Simulation summary

## Rb₃Pb₂PaO₆ in P3̄m1, no. 164
r2SCAN meta-GGA results
electron effective mass in the ab plane: 1.3 m_0
electron mass parallel to the c-axis: 7.5 m_0